Calculated properties

## TiTe<sub>3</sub> in P4/mmm
r2SCAN results
formation energy from the elements: -0.17 eV/atom

## Mo2In2C in P63/mmc
PET-OMat-S (machine-learned potential) results
cell volume per atom: 16.8 Å3/atom

## Ta<sub>2</sub>TiWCo<sub>8</sub> in P-4m2
r2SCAN results
total magnetic moment per atom: 1.02 Bohr magnetons per atom

## Ca4Ir2Pt2AlGa in C2
r2SCAN results
DOS near E<sub>F</sub> (about ±0.2 eV): 0.427 states/eV per atom

## Nb6Cr5Ni in Immm
r2SCAN results
longest Ni–neighbour distance in the first coordination sphere: 2.693 Å

## B1 MgTe
r2SCAN+D3(BJ) results
remark: doubtful: two programs disagree under rev-vdW-DF2
relative energy vs. the P-3m1 polymorph: -31.84 meV atom⁻¹

## InGaSSe in P3m1
r2SCAN+D3(BJ) results
formation energy from the elements: -0.66 eV/atom

## FeCo<sub>4</sub>Pt in P6/mmm
PBEsol+SOC results
DOS near E<sub>F</sub> (about ±0.2 eV): 0.831 states/eV per atom
largest atomic spin magnetic moment: 2.678 μ_B
magnitude of the largest atomic orbital magnetic moment: 0.078 μ_B

## Pt<sub>4</sub>NiCu<sub>5</sub> in P4/mmm, biaxial ε<sub>∥</sub> = +2%, (001) plane
PBEsol+DMFT results
largest persistent d-electron local moment in the paramagnet: 0.463 μ_B
largest instantaneous d-electron local moment: 1.005 μ_B
mass enhancement m*/m: 1.208

## WNb2O6 in C222
MACE-MPA-0 (machine-learned potential) results
remark: without LO-TO splitting
highest Γ-point phonon frequency: 684 1/cm

## RbLiTeBr<sub>4</sub>Cl<sub>2</sub> in C2, cell parameters taken from CsLiTeBr<sub>4</sub>Cl<sub>2</sub>
PBEsol results
⟨d<sub>NN</sub>⟩: 2.710 Å
average distance from the Rb site to its 6 nearest neighbors: 3.500 Å

## Ca<sub>2</sub>MgHgAs<sub>4</sub> in I-4m2, cell parameters taken from Ba<sub>2</sub>MgHgAs<sub>4</sub>
mBEEF results
calculated VBM–CBM gap: 0.00 eV

## AsSeF in P21
SevenNet-0+D3(BJ) (machine-learned potential) results
remark: without LO-TO splitting
highest Γ-point phonon frequency: 423 1/cm

## CrC in Fm-3m
WC results
total magnetic moment per atom: 0.32 Bohr magnetons per atom

## SrPbZrVO<sub>6</sub> in F-43m, cell parameters taken from SrCaZrVO<sub>6</sub>
r2SCAN results
total magnetic moment per atom: 0.10 Bohr magnetons per atom

## NiPd<sub>2</sub>Sn<sub>4</sub> in Cm
MACE-MPA-0 (machine-learned potential) results
Hill shear modulus: 32.10 GPa
isotropic Young's modulus in the Voigt–Reuss–Hill (VRH) scheme: 85.94 GPa
Poisson's ratio (Hill): 0.339
aggregate compressional wave velocity V<sub>P</sub>: 3.886 km/s
transverse sound velocity v<sub>t</sub> of the polycrystalline aggregate: 1.919 km/s
Debye temperature Θ<sub>D</sub> from the average sound velocity: 235.1 K